First-principles data

[r2SCAN+rVV10] short-circuited IrO2(100)/Hf0.5Zr0.5O2(001)/IrO2(100) capacitor with a polar Pca2_1 film and O-terminated electrodes, 8 cation planes thick, ordered alloy, rutile IrO2 strained to fit the film, abrupt single-domain model, polarization counted from cubic fluorite, with 1/2 O added for each outermost cation at its top interface, polarized toward the top interface, reached by spontaneous reversal from the opposite polarity (remark: not checked against measurements; the reference film became distorted at an interface; includes any change in the interface's reconstruction): energy change from the stoichiometric interface (relative to O2 at 0 K, uncorrected, with the stoichiometric capacitor polarized the opposite way) = -0.27 eV per O added